Calculated properties

Compound & Case & Functional & Remark & Adsorption energy before reaction (negative if bound) [eV] & Reaction energy (from the separated reactants to the separated products) [eV] & Reaction energy (from the separated reactants to the adsorbed products, before desorption) [eV] & Desorption energy of the gaseous product [eV] \\
\hline
H-covered Si(001)-2×1 with rebonded SB steps & reaction Si3H8(g) + H* → SiH3* + Si2H6(g) (exchange with a surface group; the molecule's Si atom gives one of its own H atoms to the leaving group, and takes the surface's) at a surface Si atom that is rebonded to a step, 4.73 nm² cell & rev-vdW-DF2//r²SCAN+rVV10 & not checked against measurements & -0.47 & -0.26 & -0.59 & 0.33 \\